First-principles data

MgB2F8 (space group C2/m) / PET-MAD-S 1.6+D3(BJ) (machine-learned potential) / cell volume per atom 11.2 Å^3/atom
NaHTe (space group C2) / GGA-PBEsol / cell volume per atom 30.6 Å^3/atom
In2GaAsSb2 (space group P3m1) / r²SCAN / ΔHf -0.27 eV/atom
RbCsHg2As2 (space group P-3m1) / HSE / incompressibility 27 GPa
Rb4AuI3 (space group Cmmm) / GGA-PBEsol / calculated lowest direct band-gap energy E_dir 3.337 eV
YScCu2Si2 (space group Imm2) / BEEF-vdW / cell volume per atom 17.5 Å^3/atom
NaZnCdAlSe3S (space group P1) / r2SCAN0 / cell volume per atom 24.8 Å^3/atom
LiReCl6 (space group C2/m) / r2SCAN+rVV10 / ΔHf -1.16 eV/atom
V2Ru3Zn (space group P4/mmm), -0.8% uniaxial strain along [001] / HSE / cell volume per atom 13.2 Å^3/atom
LiHg2TlTe2Se2 (space group C2) / HSE / cell volume per atom 31.4 Å^3/atom
TaRu5Si4 (space group P4/mmm) / GGA-PBEsol (remark: doubtful) / density of states within about 0.2 eV of the Fermi energy 0.332 states/eV per atom
BeAl2SiN4 (space group I-42m) / GGA-PBEsol / incompressibility 210 GPa